First-principles data

| Compound | System | Functional | Remark | Result |
|---|---|---|---|---|
| interstitial H near the interface of Al2O3 on In0.5Ga0.5As(110) | 0.3 Å into the amorphous Al2O3 from interface 2, the lower (110) face of In0.5Ga0.5As against Al2O3, bonded to 1 As at charge +1, bonded to 1 As at charge -1 | TASK | one site in one model; includes a wider rearrangement of the stack; the same calculation in HSE06 missed its lab check | U_eff = E(q+1) + E(q−1) − 2E(q) at q = 0 0.76 eV |
| c-In2O3 | Ag_In defect, on the In site with 6 O neighbours at a mean 2.18 Å, net spin 1 μB at charge +1 and 0 μB at charge 0, in a metastable form at charge 0 | DD-r²SCAN | a lower electronic state was found; such values missed their lab check | emission bandwidth at 0 K for electron capture by a center of charge +1 0.49 eV |